Simulation summary

Q: What does GGA-PBEsol give for Cu₆Au₅Ni(010) surface (space group Cmmm, orthorhombic) (5.8 Å film) (remark: doubtful)?
A: The mean density of states in a window of roughly ±0.2 eV centred on EF is 0.409 states/eV per atom.

Task: estimate the r²SCAN result for a neutral As-on-Ga antisite (site 1 of 6) in Ga8As5Sb3 (space group Pmm2) (32-atom cell).
Answer: average nearest-neighbor outward relaxation at the defect site 0.122 Å and maximum host-atom displacement 0.161 Å

Task: estimate the GGA-PBEsol result for a Ti atom occupying an Al lattice site (site 3 of 3) in Al₃InZn₂O₈ (space group P1, triclinic) (1 in 6).
Answer: a-axis length 3.173 Å, b lattice parameter 5.558 Å, c 8.735 Å, mean distance between the dopant and its 5 nearest neighbours 1.919 Å and per-atom volume change ΔV/V0 2.583 %

Q: What does DSH give for BiTeO4 (space group P1)?
A: The computed largest energy gap near the Fermi level is 4.499 eV and the computed energy gap between occupied and unoccupied states is 4.499 eV.

Task: estimate the B3LYP result for a Se atom occupying an O lattice site (site 1 of 2) in Mn₃B₂O₆ (space group Pnnm, orthorhombic) (1 in 24) (remark: not the ground state).
Answer: computed largest energy gap near the Fermi level 3.462 eV, computed energy gap between occupied and unoccupied states 3.462 eV, net magnetic moment of the simulation cell (spin only) 60 μB and maximum local spin moment 4.449 μB

Q: What does PET-OMat-S (machine-learned potential) give for CoRhMoTa (space group Fmmm, orthorhombic)?
A: The E_f is -0.2 eV per atom.

Q: What does optB88-vdW give for a Na atom occupying a Hf lattice site (site 2 of 2) in WZr₂Hf₂C₅ (space group R3m, rhombohedral) (1 in 6)?
A: The mean density of states in a window of roughly ±0.4 eV centred on EF is 0.346 states/eV per atom.

Task: estimate the r²SCAN result for an O atom occupying a N lattice site in SnTi₄SiN₂ (space group P6̄m2, hexagonal) (1 in 8).
Answer: a-axis length 3.050 Å, c 13.19 Å, mean distance between the dopant and its 6 nearest neighbours 2.144 Å and per-atom volume change ΔV/V0 0.043 %

Q: What does PET-OMat-S+D3(BJ) (machine-learned potential) give for Si substituting for Ga in β-GaS (space group P63/mmc) (1 in 16)?
A: The substitutional energy is 0.9 eV.

Task: estimate the r²SCAN result for Ti₃TaP₄ (space group C2, monoclinic).
Answer: mass density 5.968 g/cm³, average nearest-neighbor distance 2.496 Å, a-axis length 4.677 Å, b lattice parameter 11.41 Å, c 4.676 Å and conventional unit cell angle β 90.29 °

Q: What does AM05 give for HfZr3Re8 (space group P3m1) (remark: doubtful: it includes the strain energy of another functional's geometry)?
A: The E_f is -0.3 eV per atom.

Task: estimate the r2SCAN+D3(BJ) result for Ga2NAs (space group Pm).
Answer: mean density of states in a window of roughly ±0.4 eV centred on EF 0.078 states/eV per atom